DFT results

wurtzite GaN (space group P63mc), Sc on Ga's site next to interstitial N, net spin 2 μB at charge +1 and 1 μB at charge 0 by r²SCAN (remark: such values missed their lab check) => reorganization energy in charge state +1, from the optimized geometry of charge state 0 0.83 eV, electron–phonon coupling strength (Huang–Rhys factor) in charge state +1, from the geometry of charge state 0 26, effective vibrational energy ħΩ of the charge +1 state along the +1/0 configuration coordinate 28 meV, reorganization energy in charge state 0, from the optimized geometry of charge state +1 1.09 eV, electron–phonon coupling strength (Huang–Rhys factor) in charge state 0, from the geometry of charge state +1 23, effective vibrational energy ħΩ of the charge 0 state along the +1/0 configuration coordinate 44 meV
aluminum nitride, Zn–Mg complex (ZnAl–MgAl), charge -1, spin 1/2, about Cs symmetry, nucleus: Al with 4 N at 1.85 to 1.91 Å, 2.97 Å from the atom with the most spin by HSE (remark: the isotropic part lacks core polarization) => smallest-magnitude principal value of the ²⁷Al hyperfine tensor 2.79 MHz, intermediate-magnitude principal component of A(²⁷Al) 2.86 MHz, largest-magnitude principal component of A(²⁷Al) 3.90 MHz
bare W(110) surface, surface W atom (bonded to 10 W, and to Cl of the adsorbate; 0.1 Å above the adsorbate-free surface's top heavy atom; one of 4 alike) beside intact adsorbed TaCl5, adsorbed at a surface density of 0.88 × 10¹⁴ per cm² by RPBE ΔSCF on r2SCAN+rVV10 geometries (remark: its lab check passed, but had no case like this; partly dissociated, with a bond stretched by over 18%; at best metastable, as a reacted form is lower) => BE(W 4f7/2) relative to the Fermi edge with single-line experimental calibration 31.29 eV, W 4f7/2 CLS relative to the substrate component -0.11 eV
Zn substituting for Al near the a-Al2O3/a-InGaZnO4 interface, a-Al2O3 side, 4.9 Å from interface 2, site with 5 O nearest neighbors by HSE (remark: one site in one model; this method missed its lab check; includes rebonding) => vertical trap level ET − EV(a-InGaZnO4) for charge 0 → -1 3.09 eV, Franck-Condon relaxation energy in charge state -1 after the vertical transition from 0 1.86 eV, mass-weighted atomic displacement on charge capture or emission, ΔQ (0/-1) 7.0 amu^½ Å
reaction Ti(N(CH3)2)2Cl2* → Ti(N(CH3)2)2Cl* + Cl* on Al-terminated γ-TiAl(110) precovered with 7.3 CH3 per nm², 1.37 nm² of surface per periodic cell by harmonic transition-state theory on r2SCAN+rVV10//rev-vdW-DF2 (remark: the same calculation in rev-vdW-DF2 missed its lab check on clean surfaces' barriers; the barrier may be far too high, as the path may not begin at the reactant's lowest pose; the surface itself rearranges; counts from the reactant's rearranged layer; any barrier to entering the layer is left out; the slab's lower magnetic state isn't used; may be too fast, as any rise to the separated fragments isn't counted) => log10(sr) at 300 °C, with sr the reactive sticking coefficient without blocking by the layer -6.8
(101)-oriented alpha-cristobalite SiO2 with a silanol number of 4.9 OH/nm2 (all single silanols), reaction O-Si(SiCl3)Cl2* + NH3 → O-SiCl2(NH2)* + SiHCl3 (co-reactant's ligand exchange; following O-H* + Si2Cl6 → O-Si(SiCl3)Cl2* + HCl; the grafted Si is bonded to one O of the surface; SiCl3 = trichlorosilyl), calculated in a cell of 1.63 square nanometers by r2SCAN+rVV10 => ZPE contribution to Ea (from the adsorbed state) -0.03 eV, ZPE(TS) − ZPE(separated reactants) 0.12 eV, zero-point correction to the adsorption energy of the unreacted molecule 0.15 eV, ΔZPE (separated reactants → separated products) 0.00 eV
In-Ga-O in the amorphous phase (In:Ga at. ratio 1:5), O atom (bonded to 1 In and 2 Ga; to 2 Ga without the defect; 3.53 Å from the defect) at an O vacancy (charge +2; the missing O was bonded to 1 In and 2 Ga; nearest metals Ga at 2.5 Å, In at 2.7 Å, In at 3.4 Å, Ga at 3.6 Å and Ga at 3.7 Å) by r²SCAN (remark: such values missed their lab check; a learned potential made the glass; includes a lasting rearrangement of the glass) => ¹⁷O quadrupole coupling C_Q (eQV_zz/h) 5.08 MHz, quadrupolar asymmetry 0.60
diffusion of the interstitial N along the coincidence interface of tetragonal MoSi2(110) with two sheets of graphene, 4:13 surface unit cell match, twist angle 13.9°, graphene strain 2.1% and 1.8% by RPBE+D4 (remark: the same calculation in r2SCAN missed its lab check; an idealized interface) => E_segr vs the same defect in bulk MoSi2 (<0 = bound) -4.09 eV
gaseous Ga(iPr-guan)2Cl, from the P21/c crystal, 4 f.u. per primitive cell, hypothetical, assumed isostructural with the Al analogue by rev-vdW-DF2 => permanent electric dipole moment (μ) 5.08 D, mean distance between bonded gallium and chlorine atoms 2.229 angstrom, mean distance between bonded gallium and nitrogen atoms 2.057 angstrom
SiH2I2 adsorbed on the Si-precovered (13.7 nm⁻²), Co/Si-terminated (100) surface of CoSi, 1.17 nm² of surface per periodic cell by optB88-vdW//rev-vdW-DF2 (remark: the same calculation in rev-vdW-DF2 missed its lab check on clean surfaces; an adsorbate has partly split; an adsorbed state may be short-lived; it may split as it lands; it binds differently on the clean surface) => adsorption energy penalty vs. the clean surface (positive = weaker binding) 1.68 eV
monoclinic zirconium dioxide (space group #14), Co on the Zr site (CoZr), charge +2, spin 5/2, about C1 symmetry, nucleus: O with 3 Zr at 2.15 to 2.23 Å, 2.93 Å from the atom with the most spin by r2SCAN on HSE06 geometries (remark: a lower, rearranged state exists; the ground state is unsure; in a test radical the isotropic part was over 25% off the all-electron value) => ¹⁷O isotropic hyperfine coupling constant -17.8 MHz, uniaxial hyperfine constant b of the oxygen-17 nucleus (A∥ = a + 2b) -22.1 MHz
rhodium silicide (space group #62), vacancy-mediated migration of Na, Si sublattice, paired with V_Si, lattice parameters b < a < c by optB86b-vdW on r2SCAN geometries (remark: not checked against measurements; the host rearranges differently round the pair and the lone vacancy) => solute–vacancy binding energy (positive = attractive) 0.55 eV
Si2H6 adsorbate on the clean (111) surface of palladium, coverage 0.95 per nm², reacted: split into 2 × SiH (on Pd) and 4 × H (on Pd), 4 Si-H and 1 Si-Si bonds opened by RPBE (remark: the same calculation in r2SCAN+rVV10 missed its lab check) => reactive adsorption energy E_ads vs. gas-phase adsorbate (more negative = stronger binding) -3.97 eV
monoclinic HfO2 (space group P21/c), Sc on Hf's site next to Ta on Hf's site, charge -1, spin 1/2, about C1 symmetry, nucleus: Hf with 7 O at 2.01 to 2.27 Å, 4.01 Å from the atom with the most spin by PBEsol on HSE06 geometries (remark: hardly checked against measurements for such a metal; the isotropic part lacks core polarization) => Hf-177 isotropic HFCC 5.65 MHz, ¹⁷⁷Hf anisotropic hyperfine parameter b (A∥ = a + 2b) 0.36 MHz
amorphous InGaZnO4 (cooled at 270 K/ps), O atom (bonded to 2 In and 1 Ga; to 2 In, 1 Ga and 1 Zn without the defect; 3.70 Å from the defect) at an O vacancy (charge +2; the missing O was bonded to 1 In and 2 Ga; nearest metals Ga at 2.0 Å, In at 2.1 Å, In at 2.8 Å, Ga at 3.0 Å and Ga at 3.1 Å) by r²SCAN (remark: not checked against measurements; a learned potential made the glass; without the cell's charged background, about 0.2 eV higher per unit of positive charge; with the core hole its sign may differ) => O 1s binding energy shift in the initial-state approximation, relative to the O mean in the pristine film 0.12 eV, ΔEB(O 1s, initial state) with respect to the same site in the defect-free cell 0.31 eV
Si3H8* dissociation to SiH3SiHSiH3* + H* on the Ru/Si termination of CsCl-type RuSi(110), O-precovered at 12.3 nm⁻², 0.97 nm² of surface per periodic cell by harmonic transition-state theory on RPBE//rev-vdW-DF2 (remark: the surface itself rearranges; an adsorbed state may be short-lived; the layer rearranges into a lower form than its reference; the layer has a lower arrangement that the search missed; the barrier may be too high, as the path starts above the reactants' lowest state; counts from the reactant's rearranged layer; the top may be too high, as its layer is in a higher form than the reactant's; the search may have missed a lower arrangement of the layer; may include a further rebuilding of the surface; a lower path, on which other bonds change too, may exist) => log10(k_rev/s⁻¹) at 300 °C, per site at unit coverages 5.8